{"compound": "Ge4TeS3", "system": "2D sheet", "method": "PBEsol", "ionization potential [eV]": 4.6}
{"compound": "Ge2Sb2Se5", "space_group": "Cm", "system": "(010) surface, 8.4 Å film", "method": "LDA", "ionization potential [eV]": 4.8}
{"compound": "HfO2", "space_group": "Pca21", "system": "(100) surface, 7.8 Å film", "method": "PBEsol", "ionization potential [eV]": 7.2}
{"compound": "rocksalt cesium chloride", "system": "(001) slab, 6.9 Å thick film", "method": "PBE", "ionization potential [eV]": 5.8, "experiment": "CsCl (Pm-3m): ionisation energy 7.71 eV (photoelectric threshold)"}